DFT results

compound, symmetry, functional, result
Pa2MnMgO8, C2, r2SCAN shifted to the HSE06 gap, refractive index n for 589 nm light polarised at 12° to the c axis 2.43; index of refraction at 3° to the b-axis for a wavelength of 589 nm 2.43; refractive index at 589 nm for light polarized at 27° to a 2.54
AgPt3Ba2Si4, P-4m2, DFT (r2SCAN), orbital-resolved DOS at EF for Ba 5d (eV⁻¹ per Ba atom) 0.52; orbital-resolved DOS at EF for Pt 5d (eV⁻¹ per Pt atom) 0.29; orbital-resolved DOS at EF for Ag 4d (eV⁻¹ per Ag atom) 0.12; orbital-resolved DOS at EF for Si 3p (eV⁻¹ per Si atom) 0.58
Ti3HfN2, Amm2, DFT (r2SCAN), elastic stiffness constant C11 438 GPa; elastic stiffness constant C12 103 GPa; elastic stiffness constant C13 114 GPa; elastic stiffness constant C22 388 GPa; elastic stiffness constant C23 108 GPa; elastic stiffness constant C33 413 GPa
Sc2CrAlC, P4/mmm, DFT (r2SCAN), volume-normalised absorption cross-section of a small spherical particle in water over 400–700 nm 16 μm²/μm³; volume-normalised absorption cross-section of a small spherical particle in water over 700–1350 nm 5.1 μm²/μm³
MnAgTl2Br5, Cmc2_1, r2SCAN+U+rVV10, electric field gradient Vzz at Ag 8.69 ×10²¹ V/m²; asymmetry parameter of the electric field gradient at Ag 0.73; electric field gradient Vzz at Mn 1.19 ×10²¹ V/m²; asymmetry parameter of the electric field gradient at Mn 0.26; magnitude of CQ(Mn) 9.51 MHz; Mn NQR frequency ν_NQR (highest line) 2.81 MHz
MnGeOTe, P2_1/m, DFT (r2SCAN), splitting between the top valence band and the next same-spin band 0.15 eV
LiRuCl6, C2/m, r2SCAN+rVV10, mean Bader charge on lithium atoms 0.91 e; mean Bader charge on ruthenium atoms 1.57 e; mean Bader charge on chlorine atoms -0.41 e
Sn2GaSr8, C2/m, DFT (r2SCAN), electric field gradient Vzz at Ga 4.07 ×10²¹ V/m²; asymmetry parameter of the electric field gradient at Ga 0.63; magnitude of CQ(Ga) 16.8 MHz; Ga NQR frequency ν_NQR (highest line) 8.94 MHz; electric field gradient Vzz at Sn 3.99 ×10²¹ V/m²; asymmetry parameter of the electric field gradient at Sn 0.90